{"compound": "TiNb2Mn3", "space_group": "P4/mmm", "method": "LDA", "remark": "doubtful", "maximum spin magnetic moment on a single atom [μB]": 0.000}
{"compound": "Al8C3N4", "space_group": "R-3m", "system": "substitutional tantalum on the aluminum site (next to 3 C), 1 out of 24", "method": "r2SCAN+SOC", "remark": "doubtful: it includes the strain energy of another functional's geometry", "substitutional energy [eV]": 1.20}